Simulation summary

NiAs-type IrSn in P6$_{3}$/mmc by optB88-vdW → bulk elastic modulus 158 GPa
SmO$_{2}$ in C2/m by PBEsol → net spin moment 1.67 μB/atom
Mo$_{3}$Ga$_{4}$ in Immm by PET-OMat-S (machine-learned potential) → volume 15.4 Å3/atom
TiSn2S4Se2 in Cm by LDA (remark: doubtful: the gap is so narrow that the bands may be crossed or inverted) → calculated E$_{g}$ (direct) 0.637 eV
Hf$_{4}$C$_{3}$O in R$\bar{3}$m by HSE06 → E$_{form}$ -1.45 eV atom⁻¹
C$_{16}$Cl$_{8}$N$_{2}$ in P$\bar{1}$ by HSE06+D3(BJ) → calculated E$_{gap}$ 1.85 eV
Na$_{2}$MnF$_{6}$ in P$\bar{3}$1m by HSE06 (remark: doubtful: it includes the strain energy of another functional's geometry) → E$_{form}$ -2.71 eV atom⁻¹
Ir$_{3}$Fe$_{3}$Cu$_{2}$ in Cmmm, -3.6% biaxial strain in the (001) plane by r2SCAN → calculated E$_{gap}$ 0.00 eV